Calculated properties

In9Pd13 [C2/m, No. 12]
functional: r2SCAN meta-GGA
free-carrier plasma frequency: 4.11 eV
r.m.s. Fermi speed: 5.55 ×10⁵ m/s
interconnect figure of merit ρλ: 17.1 ×10⁻¹⁶ Ω m²
min. plasma freq.: 3.84 eV
highest plasma frequency ωp in any direction: 4.32 eV
resistivity × MFP along the best axis: 16.0 ×10⁻¹⁶ Ω m²

FeNiIr [Imm2]
functional: r2SCAN meta-GGA
maximum ρλ over the transport axes: 23.0 ×10⁻¹⁶ Ω m²